Calculated properties

Formula	Symmetry	Case	Functional	Remark	Result
Cu	Fm-3m	Co-N pair (Co on Cu's site and interstitial N), 108-site supercell	PBEsol on rescaled r²SCAN geometries	not checked against measurements; the functionals find different magnetic states	binding energy (most stable structure identified, positive for attraction and negative for repulsion) 0.773 eV
one Cl atom on unsupported pristine single-layer graphene	-	-	RPBE-D3(0) on r²SCAN+rVV10 geometries	barely checked against measurements	adsorption energy at the most favorable site (isolated-atom reference, positive if exothermic) 0.99 eV; adsorption energy vs ½ Cl₂ at the lowest-energy site 0.31 eV
one Cs atom on free-standing monolayer h-BN with a six-atom hole (one ring)	-	-	RPBE on r²SCAN+rVV10 geometries	the same calculation in r2SCAN+rVV10 missed its lab check	adsorption energy at the most stable site, relative to the isolated atom (positive = bound) 2.46 eV; E_TS − E_free atom for penetration through the sheet -2.05 eV; ΔE at the most stable site, relative to an adatom on the defect-free sheet -2.56 eV; transition-state energy for passing through the sheet, relative to an adatom on the pristine sheet -2.15 eV
one S atom on free-standing monolayer 1H-WSe2 with one Se vacancy in the upper face	-	-	HSE06-D3(BJ) on r²SCAN+rVV10 geometries	barely checked against measurements	adsorption energy at the most favorable site (isolated-atom reference, positive if exothermic) 6.86 eV; ΔE vs a pristine-sheet adatom (deepest site) -5.13 eV
one strontium atom on free-standing monolayer 1H-MoSe₂ with a vacancy of one molybdenum and three of its selenium neighbours (cut from the upper face)	-	-	rev-vdW-DF2 on r²SCAN+rVV10 geometries	the same calculation in r2SCAN+rVV10 missed its lab check	adsorption energy at the most stable site, relative to the isolated atom (positive = bound) 3.78 eV; E_TS − E_free atom for penetration through the sheet -2.21 eV; ΔE at the most stable site, relative to an adatom on the defect-free sheet -2.78 eV; transition-state energy for passing through the sheet, relative to an adatom on the pristine sheet -1.21 eV
Ru (ruthenium)	P6₃/mmc, no. 194	substitutional-interstitial Cu-H pair (Cu on the Ru site), 96-site cell, d_pair = 3.28 Å, 3 host neighbors in common, CN(H–Ru) = 6	RPBE on rescaled r²SCAN geometries	not checked against measurements	pair binding energy (positive when binding is favorable) 0.041 eV
Mo	Im-3m	Mn-N pair (Mn on Mo's site and interstitial N), 108-site supercell	r2SCAN	not checked against measurements; the functionals find different magnetic states; this functional magnetizes the host in some of these cells, perhaps spuriously; the interaction reaches far, so further shells and periodic images may matter	binding energy (most stable structure identified, positive for attraction and negative for repulsion) 0.776 eV
single Ca atom on free-standing monolayer 1H-WSe₂ with one Se of the top layer substituted by O	-	-	RPBE on r²SCAN+rVV10 geometries	the same calculation in r2SCAN+rVV10 missed its lab check	adsorption energy at the most stable site, relative to the isolated atom (positive = bound) 0.85 eV; E_TS − E_free atom for penetration through the sheet 3.63 eV; ΔE at the most stable site, relative to an adatom on the defect-free sheet -0.80 eV; transition-state energy for passing through the sheet, relative to an adatom on the pristine sheet 3.69 eV
CuAl2	I4/mcm	Ti-N pair (Ti on Al's site and interstitial N), θ phase structure, 96-site supercell, 3.99 Å apart, sharing no host neighbours, N beside 4 Al	RPBE on rescaled r²SCAN geometries	not checked against measurements	pair binding energy (positive when binding is favorable) -0.239 eV
one Cs atom on free-standing monolayer 1H-MoTe2 with O in place of one Te of the upper face	-	-	rev-vdW-DF2 on r²SCAN+rVV10 geometries	the same calculation in r2SCAN+rVV10 missed its lab check	adsorption energy at the most stable site, relative to the isolated atom (positive = bound) 2.23 eV; E_TS − E_free atom for penetration through the sheet 4.61 eV; ΔE at the most stable site, relative to an adatom on the defect-free sheet -0.83 eV; transition-state energy for passing through the sheet, relative to an adatom on the pristine sheet 6.00 eV
Sr (single atom) / free-standing pristine 1L 1T-SnS₂	-	-	RPBE on r²SCAN+rVV10 geometries	the same calculation in r2SCAN+rVV10 missed its lab check; may not be converged; at its deepest site an atom of Sn is displaced; a lower state that displaces an atom of the sheet isn't counted	adsorption energy at the most stable site, relative to the isolated atom (positive = bound) 3.32 eV
lone H atom on unsupported graphene having a 21.8° tilt boundary of pentagon-heptagon defects	-	-	RPBE-D3(0) on r²SCAN+rVV10 geometries	barely checked against measurements	adsorption energy at the most favorable site (isolated-atom reference, positive if exothermic) 1.76 eV; adsorption energy vs ½ H₂ at the lowest-energy site 0.53 eV; ΔE vs a pristine-sheet adatom (deepest site) -0.93 eV
single Cs atom on freestanding 1T-TiS₂ monolayer with two S vacancies at nearest sites on opposite faces	-	-	r²SCAN+rVV10	this method missed its lab check; the empty opening is metastable	adsorption energy at the most stable site, relative to the isolated atom (positive = bound) 3.47 eV; E_TS − E_free atom for penetration through the sheet 0.03 eV; energy at the most stable site relative to bulk Cs -2.69 eV; ΔE_TS for passing through the sheet (ref. bulk Cs) 0.81 eV; ΔE at the most stable site, relative to an adatom on the defect-free sheet 0.18 eV; transition-state energy for passing through the sheet, relative to an adatom on the pristine sheet 3.67 eV
Ir (iridium)	Fm3̄m, no. 225	F-O pair (both atoms off-center substitutionals on Ir sites), supercell size: 108 sites	RPBE on rescaled r²SCAN geometries	the same calculation in r2SCAN missed its lab check on indium's pairs in Cu and Ag; may include binding to the vacancies beside the guests; the two sharing one site, which wasn't tried, may be lower; the interaction reaches far, so further shells and periodic images may matter	binding energy (most stable structure identified, positive for attraction and negative for repulsion) 1.380 eV
one Cs atom on free-standing monolayer 1T-PtS2 with two S vacancies, one in each face and as close as they can be	-	-	rev-vdW-DF2 on r²SCAN+rVV10 geometries	the same calculation in r2SCAN+rVV10 missed its lab check; the empty opening is metastable	adsorption energy at the most stable site, relative to the isolated atom (positive = bound) 3.28 eV; E_TS − E_free atom for penetration through the sheet 1.59 eV; ΔE at the most stable site, relative to an adatom on the defect-free sheet -1.10 eV; transition-state energy for passing through the sheet, relative to an adatom on the pristine sheet 3.76 eV
single Sn atom on free-standing monolayer 1H-MoSe₂ with one Se of the top layer substituted by O	-	-	HSE06+rVV10 on r²SCAN+rVV10 geometries	the same calculation in r2SCAN+rVV10 missed its lab check	adsorption energy at the most stable site, relative to the isolated atom (positive = bound) 1.45 eV; E_TS − E_free atom for penetration through the sheet 2.35 eV; ΔE at the most stable site, relative to an adatom on the defect-free sheet -0.34 eV; transition-state energy for passing through the sheet, relative to an adatom on the pristine sheet 3.46 eV
one Y atom on a free-standing 1H-MoSe₂ monolayer with an Se tetravacancy, two adjacent sites vacant in both the top and bottom faces	-	-	rev-vdW-DF2 on r²SCAN+rVV10 geometries	the same calculation in r2SCAN+rVV10 missed its lab check	adsorption energy at the most stable site, relative to the isolated atom (positive = bound) 5.93 eV; ΔE at the most stable site, relative to an adatom on the defect-free sheet -3.89 eV
NiSi (nickel monosilicide)	Pnma, no. 62	pair of off-center substitutional O atoms on Ni sites, MnP type structure, 96-site supercell, 2.50 Å apart, on lattice sites 2.65 Å apart, sharing no host neighbours, each O beside 3 Si	PBEsol on rescaled r²SCAN geometries	not checked against measurements; may include binding to the vacancy beside O	pair binding energy (positive when binding is favorable) 1.529 eV
one Ca atom on a perfect, vacancy-free 1H-MoSe₂ ML sheet (freestanding)	-	-	RPBE on r²SCAN+rVV10 geometries	the same calculation in r2SCAN+rVV10 missed its lab check	adsorption energy at the most stable site, relative to the isolated atom (positive = bound) 0.44 eV; E_TS − E_free atom for penetration through the sheet 3.59 eV
lone Ta atom on unsupported monolayer 1H-MoS₂ with one S vacancy on the upper face, under 6% in-plane biaxial tension	-	-	r²SCAN+rVV10	this method missed its lab check	adsorption energy at the most stable site, relative to the isolated atom (positive = bound) 7.32 eV; E_TS − E_free atom for penetration through the sheet -6.04 eV; energy at the most stable site relative to bulk Ta 0.98 eV; ΔE_TS for passing through the sheet (ref. bulk Ta) 2.27 eV; ΔE at the most stable site, relative to an adatom on the defect-free sheet -0.96 eV; transition-state energy for passing through the sheet, relative to an adatom on the pristine sheet 0.32 eV
NiAl (nickel monoaluminide)	Pm3̄m, no. 221	C-O pair (both atoms off-center substitutionals on Ni sites), CsCl-type structure, 108-site supercell	PBEsol on rescaled r²SCAN geometries	not checked against measurements; the lone C has another site of nearly the same energy; may include binding to the vacancies beside the guests; the two sharing one site, which wasn't tried, may be lower	binding energy (most stable structure identified, positive for attraction and negative for repulsion) 1.206 eV
one Bi atom on free-standing monolayer 1H-MoSe2 with O in place of one Se of the upper face	-	-	HSE06+rVV10 on r²SCAN+rVV10 geometries	the same calculation in r2SCAN+rVV10 missed its lab check	adsorption energy at the most stable site, relative to the isolated atom (positive = bound) 0.56 eV; E_TS − E_free atom for penetration through the sheet 4.10 eV; ΔE at the most stable site, relative to an adatom on the defect-free sheet -0.17 eV; transition-state energy for passing through the sheet, relative to an adatom on the pristine sheet 4.49 eV
one O atom on free-standing graphene with a six-atom hole (one ring) whose 6 rim atoms are replaced by O	-	-	rev-vdW-DF2 on r²SCAN+rVV10 geometries	barely checked against measurements	adsorption energy at the most favorable site (isolated-atom reference, positive if exothermic) 3.63 eV; adsorption energy vs ½ O₂ at the lowest-energy site -0.56 eV; ΔE vs a pristine-sheet adatom (deepest site) -1.45 eV